Relaxed structures from a DFT study of the reaction O-ZnCl* + H2O → O-Zn(OH)* + HCl (co-reactant's ligand exchange; following O-H* + ZnCl2 → O-ZnCl* + HCl; the grafted Zn is bonded to one O and one OH of the surface) on hydroxylated wurtzite ZnO(0001), with 5.6 bridging OH per nm²

They can include metastable forms, forms that only their symmetry keeps from distorting, and reference structures, such as a clean host or a free molecule. Many lattices were held, and may come from another functional. Learned potentials proposed many of the starting structures, and made any amorphous part.

A slab (12 H, 55 O and 49 Zn atoms), relaxed in r2SCAN+rVV10 with the first 54 atoms held:
116
Lattice="11.174 0 0 -5.587 9.677 0 0 0 27.5" pbc="T T F"
H 0.863 1.576 6
H 6.45 1.576 6
H 0.863 4.802 6
H 6.45 4.801 6
H 0.863 8.027 6
H 6.45 8.027 6
O 0.86 1.577 6.964
O 6.447 1.577 6.964
O 3.672 3.197 6.997
O 9.259 3.197 6.997
O 0.86 4.803 6.964
O 6.447 4.803 6.964
O -1.915 6.423 6.997
O 3.672 6.423 6.997
O 0.86 8.028 6.964
O 6.447 8.029 6.964
O -1.915 9.648 6.997
O 3.672 9.649 6.997
Zn 4.475 1.585 7.592
Zn 10.062 1.585 7.592
Zn 1.898 3.19 7.625
Zn 7.486 3.19 7.625
Zn -1.112 4.81 7.592
Zn 4.475 4.81 7.592
Zn -3.689 6.416 7.625
Zn 1.899 6.416 7.625
Zn -1.112 8.036 7.592
Zn 4.475 8.036 7.592
Zn -3.689 9.642 7.625
Zn 1.898 9.642 7.625
O 4.606 1.587 9.586
O 10.193 1.587 9.586
O 1.751 3.179 9.559
O 7.339 3.179 9.559
O -0.981 4.812 9.586
O 4.606 4.812 9.586
O 1.752 6.405 9.559
O 7.339 6.405 9.559
O -0.981 8.038 9.586
O 4.606 8.038 9.586
O -3.836 9.63 9.559
O 1.751 9.63 9.559
Zn 3.638 3.2 10.166
Zn 9.225 3.2 10.166
Zn -1.949 6.425 10.166
Zn 3.638 6.425 10.166
Zn -1.949 9.651 10.166
Zn 3.638 9.651 10.166
Zn 0.864 1.565 10.272
Zn 6.451 1.565 10.272
Zn 0.864 4.791 10.272
Zn 6.451 4.79 10.272
Zn 0.864 8.016 10.272
Zn 6.451 8.016 10.272
O 9.171 0 12.149
O 3.599 3.192 12.122
O -1.982 6.381 12.138
O 3.585 6.437 12.137
O -1.99 9.645 12.11
O 0.859 1.532 12.238
O 6.482 1.556 12.223
O 9.187 3.235 12.152
O 6.445 4.794 12.222
O 0.905 8.047 12.217
O 6.466 7.986 12.223
O 0.891 4.804 12.264
Zn -1.016 8.019 12.646
Zn 4.572 1.576 12.685
Zn 10.118 1.615 12.738
Zn 4.543 4.817 12.709
Zn 4.552 8.057 12.691
Zn -1.014 4.814 12.828
Zn 1.792 3.147 12.882
Zn 7.353 3.182 12.928
Zn 7.383 6.379 12.946
Zn -3.783 9.584 12.9
Zn 1.783 6.455 12.954
Zn 1.779 9.638 13.016
O -1.04 8.041 14.541
O 4.536 1.581 14.603
O 4.452 4.837 14.64
O 4.544 8.113 14.627
O 10.121 1.699 14.697
O -0.932 4.813 14.805
O 1.81 3.029 14.893
O 7.307 3.199 14.9
O 7.387 6.354 14.934
O -3.748 9.518 14.902
O 1.793 6.502 14.985
O 1.803 9.652 15.018
Zn 3.724 3.172 15.347
Zn 3.716 6.499 15.327
Zn -1.84 9.628 15.309
Zn 9.296 0.038 15.363
Zn 0.762 1.419 15.382
Zn 9.175 3.261 15.396
Zn 0.974 4.752 15.379
Zn -1.902 6.518 15.413
Zn 6.294 7.972 15.544
Zn 6.262 1.581 15.598
Zn 6.229 4.792 15.575
Zn 0.559 8.009 15.714
O 5.25 0.025 16.707
O 10.929 0.11 16.7
O 5.28 3.219 16.703
O 5.296 6.48 16.694
O -0.763 6.881 16.987
O -1.753 3.548 17.398
O 1.155 4.42 17.386
Zn -0.681 5.129 17.48
H -0.52 9.437 17.614
H 10.909 0.146 17.661
H 5.167 3.193 17.657
H 1.76 5.079 17.743
H 5.217 6.515 17.652
H -1.275 2.806 17.784

A slab (12 H, 55 O and 49 Zn atoms), relaxed in r2SCAN+rVV10 with the first 54 atoms held:
116
Lattice="11.174 0 0 -5.587 9.677 0 0 0 27.5" pbc="T T F"
H 0.863 1.576 6
H 6.45 1.576 6
H 0.863 4.802 6
H 6.45 4.801 6
H 0.863 8.027 6
H 6.45 8.027 6
O 0.86 1.577 6.964
O 6.447 1.577 6.964
O 3.672 3.197 6.997
O 9.259 3.197 6.997
O 0.86 4.803 6.964
O 6.447 4.803 6.964
O -1.915 6.423 6.997
O 3.672 6.423 6.997
O 0.86 8.028 6.964
O 6.447 8.029 6.964
O -1.915 9.648 6.997
O 3.672 9.649 6.997
Zn 4.475 1.585 7.592
Zn 10.062 1.585 7.592
Zn 1.898 3.19 7.625
Zn 7.486 3.19 7.625
Zn -1.112 4.81 7.592
Zn 4.475 4.81 7.592
Zn -3.689 6.416 7.625
Zn 1.899 6.416 7.625
Zn -1.112 8.036 7.592
Zn 4.475 8.036 7.592
Zn -3.689 9.642 7.625
Zn 1.898 9.642 7.625
O 4.606 1.587 9.586
O 10.193 1.587 9.586
O 1.751 3.179 9.559
O 7.339 3.179 9.559
O -0.981 4.812 9.586
O 4.606 4.812 9.586
O 1.752 6.405 9.559
O 7.339 6.405 9.559
O -0.981 8.038 9.586
O 4.606 8.038 9.586
O -3.836 9.63 9.559
O 1.751 9.63 9.559
Zn 3.638 3.2 10.166
Zn 9.225 3.2 10.166
Zn -1.949 6.425 10.166
Zn 3.638 6.425 10.166
Zn -1.949 9.651 10.166
Zn 3.638 9.651 10.166
Zn 0.864 1.565 10.272
Zn 6.451 1.565 10.272
Zn 0.864 4.791 10.272
Zn 6.451 4.79 10.272
Zn 0.864 8.016 10.272
Zn 6.451 8.016 10.272
O 9.163 3.149 12.123
O 3.584 3.181 12.135
O -1.989 6.394 12.132
O 3.601 6.432 12.123
O -1.996 9.602 12.146
O 3.623 9.665 12.139
O 0.898 1.567 12.243
O 6.436 1.565 12.21
O 0.89 4.818 12.243
O 6.461 4.852 12.216
O 6.507 8.015 12.237
O 0.877 8.067 12.238
Zn 4.534 1.555 12.706
Zn -1.047 4.772 12.679
Zn 4.553 4.803 12.687
Zn -1.035 7.993 12.743
Zn 4.593 8.04 12.677
Zn 10.175 1.59 12.772
Zn 7.403 0.004 12.927
Zn 7.321 3.205 12.858
Zn 1.798 6.458 12.895
Zn 1.777 3.184 12.963
Zn 7.406 6.413 13.018
Zn -3.798 9.63 12.986
O 4.472 1.503 14.638
O -1.063 4.615 14.595
O 4.489 4.794 14.612
O 4.583 8.032 14.601
O 10.198 1.609 14.725
O -1.023 7.871 14.693
O 7.204 3.196 14.811
O 7.45 0.066 14.93
O 1.825 6.549 14.923
O 1.772 3.243 14.975
O 7.462 6.374 15.02
O -3.765 9.604 15.002
Zn 9.071 3.1 15.249
Zn 3.699 3.163 15.315
Zn 3.744 6.436 15.309
Zn -1.853 9.523 15.342
Zn 3.771 9.632 15.35
Zn 0.76 4.934 15.353
Zn -1.782 6.231 15.504
Zn 0.769 8.149 15.455
Zn 6.228 1.601 15.569
Zn 6.245 4.794 15.578
Zn 6.304 7.975 15.612
Zn 0.759 1.52 15.701
O 5.25 3.144 16.699
O 5.292 6.371 16.694
O -0.225 9.534 16.684
O 5.262 9.515 16.745
O -0.348 5.765 16.883
O 8.966 3.056 17.294
O 0.66 2.524 17.54
Zn -0.564 4.036 17.475
H 9.135 2.152 17.586
H 5.184 6.394 17.649
H -0.307 9.39 17.632
H 1.555 2.813 17.748
H 5.185 3.12 17.659
H 5.245 9.664 17.695

A slab (12 H, 55 O and 49 Zn atoms), relaxed in r2SCAN+rVV10 with the first 54 atoms held:
116
Lattice="11.174 0 0 -5.587 9.677 0 0 0 27.5" pbc="T T F"
H 0.863 1.576 6
H 6.45 1.576 6
H 0.863 4.802 6
H 6.45 4.802 6
H 0.863 8.027 6
H 6.45 8.027 6
O 0.86 1.577 6.964
O 6.447 1.577 6.964
O 3.672 3.197 6.997
O 9.259 3.197 6.997
O 0.86 4.803 6.964
O 6.447 4.803 6.964
O -1.915 6.423 6.997
O 3.672 6.423 6.997
O 0.86 8.028 6.964
O 6.447 8.029 6.964
O -1.915 9.648 6.997
O 3.672 9.648 6.997
Zn 4.475 1.585 7.592
Zn 10.062 1.585 7.592
Zn 1.898 3.19 7.626
Zn 7.486 3.19 7.626
Zn -1.112 4.81 7.592
Zn 4.475 4.81 7.592
Zn -3.688 6.416 7.626
Zn 1.898 6.416 7.626
Zn -1.112 8.036 7.592
Zn 4.475 8.036 7.592
Zn -3.688 9.642 7.626
Zn 1.898 9.642 7.626
O 4.606 1.587 9.586
O 10.193 1.587 9.586
O 1.752 3.179 9.559
O 7.339 3.179 9.559
O -0.981 4.812 9.586
O 4.606 4.812 9.586
O 1.752 6.405 9.559
O 7.339 6.405 9.559
O -0.981 8.038 9.586
O 4.606 8.038 9.586
O -3.836 9.63 9.559
O 1.752 9.63 9.559
Zn 3.638 3.2 10.166
Zn 9.225 3.2 10.166
Zn -1.949 6.425 10.166
Zn 3.638 6.425 10.166
Zn -1.949 9.651 10.166
Zn 3.638 9.651 10.166
Zn 0.864 1.565 10.272
Zn 6.451 1.565 10.272
Zn 0.864 4.791 10.272
Zn 6.451 4.79 10.272
Zn 0.864 8.016 10.272
Zn 6.451 8.016 10.272
O 9.169 3.138 12.115
O 3.605 3.201 12.136
O -1.966 6.386 12.124
O 3.612 6.461 12.142
O 3.62 9.661 12.131
O 6.412 1.56 12.196
O 0.901 4.833 12.232
O 6.455 4.831 12.207
O 0.859 8.053 12.234
O -2.007 9.597 12.159
O 0.9 1.57 12.256
O 6.492 8 12.265
Zn 4.523 1.557 12.72
Zn -1.033 4.754 12.676
Zn 4.557 4.827 12.711
Zn 10.16 1.577 12.793
Zn 7.327 3.181 12.84
Zn -1.042 7.988 12.768
Zn 4.577 8.069 12.751
Zn 7.391 0 12.895
Zn 1.794 3.209 12.924
Zn 1.802 6.465 12.91
Zn 7.431 6.37 12.968
Zn -3.806 9.625 12.984
O -1.029 4.582 14.578
O 4.505 4.867 14.642
O 4.413 1.516 14.653
O 10.206 1.579 14.736
O -1.066 7.86 14.726
O 4.585 8.155 14.701
O 7.206 3.161 14.773
O 7.373 0.067 14.855
O 1.818 3.303 14.933
O 1.836 6.574 14.94
O 7.511 6.287 14.967
O -3.825 9.582 15.062
Zn 9.072 3.095 15.282
Zn 3.729 3.214 15.34
Zn 3.758 6.508 15.347
Zn 0.78 4.947 15.388
Zn 6.392 7.858 15.43
Zn 0.748 8.171 15.437
Zn -1.874 9.529 15.38
Zn 9.249 0.03 15.502
Zn 0.837 1.654 15.527
Zn -1.737 6.17 15.531
Zn 6.215 1.59 15.551
Zn 6.278 4.755 15.579
O 5.29 3.187 16.681
O 5.375 6.496 16.686
O -0.241 9.552 16.683
O -0.334 5.631 16.914
O 8.842 3.123 17.275
O 9.525 0.425 17.37
O 0.491 2.233 17.411
H 8.911 2.167 17.5
Zn -0.56 3.868 17.458
H 5.218 3.17 17.64
H 5.323 6.58 17.643
H -0.299 9.451 17.638
H -0.162 1.544 17.667
H 3.616 9.452 18.001

A slab (12 H, 55 O and 49 Zn atoms), relaxed in r2SCAN+rVV10 with the first 54 atoms held:
116
Lattice="11.174 0 0 -5.587 9.677 0 0 0 27.5" pbc="T T F"
H 0.863 1.576 6
H 6.45 1.576 6
H 0.863 4.802 6
H 6.45 4.801 6
H 0.863 8.027 6
H 6.45 8.027 6
O 0.86 1.577 6.964
O 6.447 1.577 6.964
O 3.672 3.197 6.997
O 9.259 3.197 6.997
O 0.86 4.803 6.964
O 6.447 4.803 6.964
O -1.915 6.423 6.997
O 3.672 6.423 6.997
O 0.86 8.028 6.964
O 6.447 8.029 6.964
O -1.915 9.648 6.997
O 3.672 9.649 6.997
Zn 4.475 1.585 7.592
Zn 10.062 1.585 7.592
Zn 1.898 3.19 7.625
Zn 7.486 3.19 7.625
Zn -1.112 4.81 7.592
Zn 4.475 4.81 7.592
Zn -3.689 6.416 7.625
Zn 1.899 6.416 7.625
Zn -1.112 8.036 7.592
Zn 4.475 8.036 7.592
Zn -3.689 9.642 7.625
Zn 1.898 9.642 7.625
O 4.606 1.587 9.586
O 10.193 1.587 9.586
O 1.751 3.179 9.559
O 7.339 3.179 9.559
O -0.981 4.812 9.586
O 4.606 4.812 9.586
O 1.752 6.405 9.559
O 7.339 6.405 9.559
O -0.981 8.038 9.586
O 4.606 8.038 9.586
O -3.836 9.63 9.559
O 1.751 9.63 9.559
Zn 3.638 3.2 10.166
Zn 9.225 3.2 10.166
Zn -1.949 6.425 10.166
Zn 3.638 6.425 10.166
Zn -1.949 9.651 10.166
Zn 3.638 9.651 10.166
Zn 0.864 1.565 10.272
Zn 6.451 1.565 10.272
Zn 0.864 4.791 10.272
Zn 6.451 4.79 10.272
Zn 0.864 8.016 10.272
Zn 6.451 8.016 10.272
O 9.14 3.172 12.103
O -1.969 6.392 12.115
O -1.994 9.612 12.132
O 3.593 9.659 12.113
O 6.416 1.541 12.207
O 0.931 1.59 12.246
O 3.58 3.227 12.179
O 6.423 4.816 12.222
O 3.597 6.402 12.162
O 0.919 8.031 12.242
O 6.458 8.026 12.225
O 0.902 4.809 12.256
Zn 10.165 1.587 12.644
Zn 4.517 1.579 12.716
Zn -1.027 4.759 12.678
Zn -1.004 8.006 12.673
Zn 4.536 8.041 12.697
Zn 4.551 4.817 12.846
Zn 7.308 3.17 12.861
Zn 7.392 6.403 12.885
Zn -3.795 9.619 12.936
Zn 1.782 3.21 13.034
Zn 1.801 6.424 12.994
Zn 1.806 9.672 12.95
O 4.421 1.527 14.639
O 10.205 1.627 14.554
O -1.078 4.632 14.588
O -0.982 7.927 14.607
O 4.507 8.129 14.616
O 7.218 3.129 14.808
O 4.576 4.841 14.83
O 7.434 0.07 14.946
O 7.453 6.408 14.856
O 1.81 6.476 15.05
O -3.78 9.539 14.971
O 1.732 3.225 15.131
Zn 9.115 3.062 15.229
Zn -1.808 6.332 15.331
Zn -1.85 9.524 15.327
Zn 9.35 0.073 15.4
Zn 6.308 7.925 15.439
Zn 0.76 1.489 15.461
Zn 3.715 3.176 15.459
Zn 6.449 4.801 15.54
Zn 3.769 6.518 15.481
Zn 0.784 8.139 15.47
Zn 6.2 1.578 15.605
Zn 0.619 4.918 15.594
O -0.271 9.455 16.688
O 10.709 0.583 16.855
O 5.154 2.89 16.874
O -0.644 5.826 16.919
O 5.173 7.067 16.869
O 9.092 2.818 17.222
H 9.787 2.165 17.427
O 7.222 4.957 17.424
H 5.63 6.415 17.421
Zn -2.018 4.72 17.481
H 5.38 9.553 17.458
H -0.356 9.262 17.627
H 4.883 2.462 17.692
H 6.834 4.142 17.779
